Computed values

r²SCAN+D3(BJ)-ATM gives CuAg₂C₃N₃S₃ (space group Cm, No. 8) (+3.6% biaxial strain in the (001) plane, other dimensions held) an average electronic part of the relative permittivity of 3.541 and a n_avg (long-wavelength limit, mean over directions) of 1.882.
DFT-PBEsol gives Zn₃Ga₂Se₆ (space group R3, No. 146) (+1% uniaxial strain along [0001]) (remark: doubtful) an average electronic part of the relative permittivity of 7.599 and a n_avg (long-wavelength limit, mean over directions) of 2.757.